DFT results

Compound & Space group & Case & Functional & Remark & Result \\
\hline
TiPdP & Pnma & - & SevenNet-l3i5 (machine-learned potential) & - & volume 14.6 Å³ per atom \\
BaZnO2 & Pna21 & (100) surface, 6.3 Å film & HSE06 & - & electron affinity 0.87 eV \\
Co$_3$Ni$_3$Cu & P6$_3$/m & - & MACE-MPA-0 (machine-learned potential) & - & bulk modulus 188 GPa \\
Ba$_2$MgAu$_3$Zn$_4$ & P-4m2 & cadmium dopant on a magnesium site ($\mathrm{Cd_{Mg}}$), 1 in 4 & rMS-RPBEl & - & density of states within about 0.4 eV of the Fermi level 0.508 states/eV per atom \\
Cs6Li6Fe6AsS11 & P1 & - & PBEsol0 & - & calculated gap between filled and empty levels 1.831 eV; largest spin moment on one atom 3.612 μB \\
BaSr2Pd & Cmcm & - & HSE12s & - & density of states within about 0.2 eV of the Fermi level 0.520 states/eV per atom \\
ZrRhAu & I4mm & Cu substituting for Rh, 1 in 9 & r2SCAN & - & density of states within about 0.4 eV of the Fermi level 0.476 states/eV per atom \\
monoclinic ZnLiNaSe2 & C2/m, #12 & (010)-oriented surface, 6.1 Å slab & r2SCAN & - & electron affinity 3.16 eV \\
TaPd$_2$ & Immm & - & PET-MAD-S 1.6 (machine-learned potential) & - & formation energy -0.45 eV per atom \\
Cd$_3$Zn$_2$SeTe$_4$ (100) & I-4m2 & 8.8 Å film & HSE06 & - & mean distance to the nearest neighbour 2.655 Å; distance between the film's outermost nuclei 7.503 Å; shortest distance between two atoms 2.421 Å \\
TiTaMoRu & F-43m & bismuth dopant on a tantalum site ($\mathrm{Bi_{Ta}}$), 1 in 8 & r2SCAN & - & lattice constant a 6.314 Å; mean distance from the doped site to its 8 nearest neighbours 2.797 Å; change in volume per atom 1.167 % \\
RuIn$_3$ (100) & P4$_2$/mnm & 14.0 Å film & r2SCAN & - & mean distance to the nearest neighbour 2.667 Å; distance between the film's outermost nuclei 12.39 Å; shortest distance between two atoms 2.546 Å \\
Sc$_4$AuZnGa$_2$ & R-3m & - & rev-vdW-DF2 & - & density of states within about 0.4 eV of the Fermi level 0.738 states/eV per atom \\
LaYIrGa (010) & Amm2 & 4.2 Å film & r2SCAN+SOC & - & density of states within about 0.2 eV of the Fermi level 0.795 states/eV per atom \\
Mg$_9$LaRh$_3$ & P-1 & neutral vacancy on the rhodium sublattice ($\mathrm{V_{Rh}}$) (next to 10 Mg), 26-atom cell & PBEsol & - & density of states within about 0.4 eV of the Fermi level 0.634 states/eV per atom \\
La$_2$Co$_3$RhPt$_6$ & C2/m & - & SevenNet-0 (machine-learned potential) & not the ground state & bulk modulus 156 GPa \\
BaNb4O6 & P4/mmm & Pb substituting for Nb (5-fold site), 1 in 16 & r2SCAN & - & substitution energy 5.16 eV \\
CsRbAu2 & Amm2 & - & N12 & doubtful: the gap is so narrow that the bands may be crossed or inverted & calculated band gap 0.12 eV \\
MgFeIr$_2$ (110) & Fm-3m & 6.4 Å film & PBEsol & - & work function 4.61 eV \\
YZn$_6$Ga$_2$ & P4/mmm & calcium dopant on an yttrium site ($\mathrm{Ca_{Y}}$), 1 in 4 & r2SCAN+SOC & - & density of states within about 0.4 eV of the Fermi level 0.220 states/eV per atom \\
Na$_4$NpO$_5$ & I4/m & - & DD-RSH-CAM & doubtful & calculated widest gap near the Fermi level 6.156 eV \\
LiCrSe$_2$ (11-20) & R-3m & 7.3 Å film & HISS & - & electron affinity 4.57 eV \\
BaYCuSe$_3$ & Cmcm & phosphorus dopant on a selenium site ($\mathrm{P_{Se}}$) (4-fold site), 1 in 18 & AK13 & - & calculated widest gap near the Fermi level 1.779 eV; calculated gap between filled and empty levels 0.000 eV \\
K$_2$Cu$_3$Ge$_5$O$_{14}$ & P-1 & lead dopant on a germanium site ($\mathrm{Pb_{Ge}}$) (site 3 of 3), 1 in 5 & r2SCAN & - & substitution energy 3.50 eV \\
Zr$_4$NbCN$_4$ & R-3m & neutral vacancy on the zirconium sublattice ($\mathrm{V_{Zr}}$) (next to 6 N), 30-atom cell, from the pure elements & optPBE-vdW & doubtful: it includes the strain energy of another functional's geometry & formation energy 2.79 eV \\
Cs2CdNiF6 & Fm-3m & neutral F interstitial, 30-atom cell, from the pure elements & PBEsol & not the ground state & formation energy 0.45 eV \\
PbO & Pnma & 2D slab, 4 layers & LAK & - & ionization energy 4.61 eV \\
A15 Nb$_3$Ge & Pm-3n & sodium dopant on a niobium site ($\mathrm{Na_{Nb}}$), 1 in 24 & PBEsol & - & density of states within about 0.4 eV of the Fermi level 0.934 states/eV per atom \\
Hf$_3$RuZn$_2$ (110) & P4/mmm & 6.9 Å film & N12 & doubtful: it includes the strain energy of another functional's geometry & surface energy 2.04 J/m² \\
ordered SnTe$_{0.25}$S$_{1.75}$ & - & neutral vacancy on the tin sublattice ($\mathrm{V_{Sn}}$) (next to 6 S) in a sheet, 36-atom cell, from the pure elements & AM05 & doubtful: it includes the strain energy of another functional's geometry & formation energy 3.64 eV \\
Sr$_2$CaIn$_2$As$_4$ & C2/m & - & PBEsol & - & volume 27.3 Å³ per atom \\
CsRb$_3$Ag$_2$PAs & Pm & - & MACE-MPA-0 (machine-learned potential) & - & transverse speed of sound in a polycrystal 1.365 km/s; elastic Debye temperature 140.5 K \\